| crystal | symmetry | functional | remark | mean atomic volume [A^3/atom] |
|---|---|---|---|---|
| MnRu2Ge | Fm-3m | PBEsol | not the ground state | 13.0 |